First-principles data

[DFT (r2SCAN)] olivine-type CaMgGeO4: average partial charge on calcium by Bader partitioning = 1.62 e, average partial charge on magnesium by Bader partitioning = 1.76 e, average partial charge on germanium by Bader partitioning = 2.38 e, average partial charge on oxygen by Bader partitioning = -1.44 e
[DFT (r2SCAN)] Ca3Ni8Ag (space group R3m, rhombohedral): formation energy from the elements = -0.08 eV atom⁻¹
[DFT (r2SCAN)] YSc2MgPt2 (space group P-3m1): interband part of Im ε(ω) at a photon energy of 0.5 eV = 58, interband part of Im ε(ω) at a photon energy of 0.75 eV = 40, interband part of Im ε(ω) at a photon energy of 1 eV = 34, interband part of Im ε(ω) at a photon energy of 1.25 eV = 23, interband part of Im ε(ω) at a photon energy of 1.5 eV = 23, interband part of Im ε(ω) at a photon energy of 2 eV = 12
[DFT (r2SCAN)] LaZn2Ga (space group Amm2, orthorhombic): formation energy from the elements = -0.48 eV atom⁻¹